compound; space group; system; theory; remark; result; measured
hexagonal Ta2MoCrN4; No. 187; -; HSE06; -; electronic density of states near the Fermi level (within about 0.4 eV) 0.354 states/eV per atom; -
cubic TaMo2; No. 227; -; r2SCAN; -; formation enthalpy 0.04 eV per atom; -
monoclinic TiNb10; No. 12; Sc at the Nb position (ScNb) (site 1 of 5), site fraction 1/30; r2SCAN; -; "unit-cell parameter a 13.74 Å; length of lattice vector b 4.689 Å; c lattice constant 7.146 Å; average nearest-neighbor distance at the 8-coordinate dopant site 2.960 Å; per-atom volume change ΔV/V0 0.788 %"; -
monoclinic Ba4Cu2Au; No. 12; -; PET-OMat-S (machine-learned potential); -; atomic volume 39.7 Å³/atom; -
triclinic In6GaPAs6; No. 1; neutral In vacancy (VIn) (site 4 of 6), periodic cell with 42 atoms; LDA; -; computed E_gap (HOMO-LUMO) 0.000 eV; -
orthorhombic CsPbI3; No. 63; (110) slab, t_film = 9.0 Å; HSE06; -; computed E_gap 3.25 eV; -
InGa3P2As2; Pmm2; neutral As vacancy (next to 4 Ga), 32-atom cell; mTASK; -; "net spin magnetization integrated over the cell 1 μ_B; largest atomic spin magnetic moment 0.176 μ_B"; -
monoclinic KRuO3; No. 14; (010) slab, t_film = 8.2 Å; r²SCAN+D3(BJ)-ATM; -; largest atomic spin magnetic moment 0.467 μ_B; -
α-As2Te3; C2/m; Mo substituting for As (6-fold site), 12.5% Mo; LC-ωPBE; -; "computed widest gap in the density of states around EF 4.580 eV; computed E_gap (HOMO-LUMO) 4.580 eV; net spin magnetization integrated over the cell 3 μ_B; largest atomic spin magnetic moment 2.490 μ_B"; undoped As2Te3 (monoclinic, C2/m): band gap 1.0 eV (0 K)
Ga5AlAs3Sb3; Cm; neutral F interstitial, 36-atom cell, from the pure elements; LDA; doubtful: it includes the strain energy of another functional's geometry; defect formation enthalpy ΔHf -3.07 eV; -
hexagonal Zr5InPb3; No. 193; Hg at the In position (HgIn), site fraction 1/4; r2SCAN; -; electronic density of states near the Fermi level (within about 0.4 eV) 0.655 states/eV per atom; -
hexagonal Mg3YCu3; No. 176; (0001) slab, t_film = 10.9 Å; HISS; -; computed E_gap 0.00 eV; -